Calculated properties

GGA-PBEsol gives cubic hafnium dodecaboride in Fm-3m, No. 225 a reflectance at 589 nm of 23.59 %, a refractive index at 589 nm of 1.929, an extinction coefficient at 589 nm of 1.233, a refractive index at 193 nm of 2.252 and an extinction coefficient at 193 nm of 1.643.

HSE06 hybrid DFT predicts that orthorhombic MoCr2InB4 in Pmmm, No. 47 has a density of states within about 0.2 eV of the Fermi level of 0.355 states/eV per atom.

rev-vdW-DF2 gives monoclinic Bi2In2Sb2Se9 in C2/m, No. 12 a volume of 27.5 Å³/atom.

HSE06 hybrid DFT predicts that tetragonal FeIr4Mg3 in P4/mmm, No. 123 has a density of states within about 0.2 eV of the Fermi level of 0.338 states/eV per atom, a spin polarisation near the Fermi level of -4.10 %, a shear modulus (Hill average) of 95.46 GPa, a Young's modulus (Hill average) of 243.3 GPa, an elastic constant C11 of 319.7 GPa and an elastic constant C12 of 96.22 GPa.

r2SCAN meta-GGA gives Hg5SnSe5Te in Pmm2 a formation energy of -0.18 eV/atom.

DFT-LDA gives cubic CdFeIr2 in Fm-3m, No. 225 a magnetic moment of 1.05 μB/atom.

r2SCAN meta-GGA predicts that rhombohedral Pb5Si8C in R3m, No. 160 has a formation energy of 0.51 eV/atom.

LC-ωPBE predicts that rhombohedral Ba3Be3As2PH3 in R3, No. 146 has a computed band gap of 6.46 eV.